crystal, space group, system, method, calculated band gap E_g [eV]
SrCuZn, P4/nmm, -, r²SCAN+rVV10, 0.00
Ti₆HfNb₂In₃, Cmmm, "+2.4% biaxial strain parallel to (001), zero out-of-plane strain", r²SCAN+rVV10+SOC, 0.00
PdTeO₃, P2₁/m, ε_biax = -1% in the (001) plane, evGW0@r²SCAN, 1.81
Ti₃NbW₂Al₂, I4mm, -, rMS-RPBEl, 0.00
GaAl3N3As, Pm, +0.8% uniaxial strain along [100], r2SCAN, 0.00
Hf₄InGaC₂, P6̄m2, -, PBEsol, 0.00
Ba2Sr2P2O, I4/mmm, +2% biaxial strain in the (001) plane, GW (G0W0 from r²SCAN), 1.55
Ba2SrCaBi2Br2, R3m, -, AM05+SOC, 1.34